DFT results

Calculations on NaLi$_3$Be$_2$S$_4$ in Cm, #8 (P = 2 GPa) with LMBJ yield a calculated smallest direct gap of 5.459 eV.

Calculations on ordered BaSe$_{0.25}$Te$_{0.75}$ in Cmmm, #65 ((001) plane strained biaxially by +1.6%, remaining dimensions unchanged) with r2SCAN yield a calculated smallest direct gap of 2.029 eV.

Calculations on Rb$_2$LiBi in Cmcm, #63 (-1% (001) biaxial strain) with HSE06 yield a calculated smallest direct gap of 1.025 eV, an energy relative to the unstrained cell of 0.623 meV/atom and a mean in-plane stress, positive in tension of -0.243 GPa.

With evGW0@r2SCAN, we obtain for SrMg2PAs in P3m1 (on the lattice of CaMg2PAs) a calculated smallest direct gap of 3.313 eV.

With MS2, we obtain for Ga$_2$BP$_3$ in P3m1, #156 a calculated smallest direct gap of 1.384 eV.

With GLLB-SC, we obtain for MgBeCd$_4$Se$_2$Te$_4$ in C2, #5 a calculated smallest direct gap of 1.788 eV.

With GW (G0W0@HSE06), we obtain for Ba2LaAsO6 in Fm-3m a calculated smallest direct gap of 6.225 eV.

Calculations on OsGa$_3$ in P4$_2$/mnm, #136 with HISS yield a calculated smallest direct gap of 1.674 eV.

Calculations on KAgTiF$_6$ in P312, #149 with HSE06 yield a calculated smallest direct gap of 4.641 eV.

With HSE06, we obtain for magnesium metavanadate in C2/m, #12 ((010) plane strained biaxially by -2.4%, remaining dimensions unchanged) a calculated smallest direct gap of 4.449 eV.

Calculations on HfSnS4 in Cmmm with HSE06 (remark: doubtful) yield a calculated smallest direct gap of 0.299 eV.

With PBE0, we obtain for NaIrTe2 in P63/mmc (-1.5% biaxial strain in the (0001) plane) a calculated smallest direct gap of 2.135 eV, an energy relative to the unstrained cell of 5.362 meV/atom and a mean in-plane stress, positive in tension of -2.221 GPa.

With HSE06, we obtain for rhombohedral LaGaO3 in R-3c (+3.6% biaxial strain in the (0001) plane, other dimensions held) a calculated smallest direct gap of 4.574 eV. Experiment gives unstrained LaGaO3 (orthorhombic perovskite, Pnma) a band gap of 4.4 eV.

With PBE0, we obtain for BaMg$_2$H$_6$ in P4/mmm, #123 a calculated smallest direct gap of 4.600 eV.

Calculations on InAl$_3$As$_3$Sb in P3m1, #156 with B3LYP yield a calculated smallest direct gap of 1.461 eV.

Calculations on ordered Mg$_{0.5}$Hg$_{0.5}$Se in I-42d, #122 (-2% [001] uniaxial strain) with HSE06 yield a calculated smallest direct gap of 1.603 eV, an energy relative to the unstrained cell of 0.947 meV/atom and a uniaxial stress, positive in tension of -0.527 GPa.